Calculated properties

Crystal & Symmetry & System & Method & Remark & ⁹¹Zr quadrupole coupling constant CQ [MHz] \\
\hline
monoclinic ZrO2 & P21/c & Cl–vacancy complex (Cl_O–Va_O), charge 0, spin 1/2, on the O site with 3 Zr at a mean 2.09 Å and the O site with 3 Zr at a mean 2.09 Å, about C1 symmetry, nucleus: Zr with 5 O at 2.11 to 2.34 Å and 1 Cl at 2.42 Å, with the most spin & DD-PBE0 on HSE06 geometries & not checked against measurements & -39.7 \\